r²SCAN molecular dynamics run on initially adsorbate-free Mo(110) slab with N added at an areal density of 1.2 nm⁻², recoil ejection of N from the surface, single recoil event of 6.955 eV, outermost N knocked outward at 0° to the surface normal, 4 N-Mo bonds to the substrate, 0.84 nm² supercell at 0 K finished: force on nitrogen directed back towards the surface at 5.74 fs = 5.46 eV/Å, force on nitrogen directed back towards the surface at 13.21 fs = 4.43 eV/Å, force on nitrogen directed back towards the surface at 25.07 fs = 1.38 eV/Å, force on nitrogen directed back towards the surface at 41.5 fs = 0.50 eV/Å, force on nitrogen directed back towards the surface at 61.15 fs = 0.20 eV/Å